{"compound": "InAl3N3Sb", "space_group": "Pm", "method": "r²SCAN", "⟨dNN⟩ (Sb site, 4-fold coordination) [Å]": 2.731}
{"compound": "Mg4SbPN6", "space_group": "Cm", "method": "r²SCAN", "⟨dNN⟩ (Sb site, 4-fold coordination) [Å]": 1.980}
{"compound": "In6Al2Sb5As3", "space_group": "Cm", "method": "r²SCAN", "⟨dNN⟩ (Sb site, 4-fold coordination) [Å]": 2.781}
{"compound": "GaAl3Sb4", "space_group": "Cm", "method": "r²SCAN", "⟨dNN⟩ (Sb site, 4-fold coordination) [Å]": 2.673}
{"compound": "Be2Ge2P3Sb", "space_group": "C2", "method": "HSE", "⟨dNN⟩ (Sb site, 4-fold coordination) [Å]": 2.482}
{"compound": "RbCsAg3AuSb2", "space_group": "Cm", "method": "r²SCAN", "⟨dNN⟩ (Sb site, 4-fold coordination) [Å]": 2.645}
{"compound": "In2GaAlSb4", "space_group": "Pm", "method": "HSE", "⟨dNN⟩ (Sb site, 4-fold coordination) [Å]": 2.752}
{"compound": "NaSbSe3", "space_group": "C2/m", "method": "HSE", "⟨dNN⟩ (Sb site, 4-fold coordination) [Å]": 2.509}
{"compound": "Al5Sb2As3", "space_group": "Cm", "method": "r²SCAN", "⟨dNN⟩ (Sb site, 4-fold coordination) [Å]": 2.641}
{"compound": "GaAlSb2", "space_group": "P21/m", "method": "r²SCAN", "⟨dNN⟩ (Sb site, 4-fold coordination) [Å]": 2.719}
{"compound": "In3AlNSb3", "space_group": "Cm", "method": "GGA-PBEsol", "⟨dNN⟩ (Sb site, 4-fold coordination) [Å]": 2.990}
{"compound": "Ba2Sb2O5", "space_group": "P21/c", "method": "HSE", "⟨dNN⟩ (Sb site, 4-fold coordination) [Å]": 2.127}